Calculated properties

PBEsol gives ScInTe2 (space group #164) (3/3 superlattice) an electronic density of states near the Fermi level (within about 0.4 eV) of 0.444 states/eV per atom.

AM05 gives SrPd2GaSi (space group #129) an electronic density of states near the Fermi level (within about 0.4 eV) of 0.558 states/eV per atom.